Ge2InGaTe5 (space group P3m1), at 2 GPa | rVV10 | lattice constant a 4.220 Å | lattice constant c 16.50 Å | density 6.316 g/cm³ | mean distance to the nearest neighbour 2.901 Å | shortest distance from In to its first shell of neighbours 2.915 Å | longest distance from In to its first shell of neighbours 3.131 Å
AgAuSn (space group I4/mmm, tetragonal) | PBEsol | density of states within about 0.2 eV of the Fermi level 0.349 states/eV per atom
Heusler TiRu2Al | PBEsol | elastic constant C44 102.3 GPa | Poisson's ratio (Hill average) 0.308 | longitudinal speed of sound in a polycrystal 6.569 km/s | transverse speed of sound in a polycrystal 3.460 km/s | elastic Debye temperature 481.8 K
La2SiGeO7 (space group Cm, monoclinic) | PBEsol | electron effective mass 0.52 electron masses